Simulation summary

With LDA, we obtain for TlInTe (C2/m) (on the lattice of TlInSe) a calculated band gap of 0.0 eV.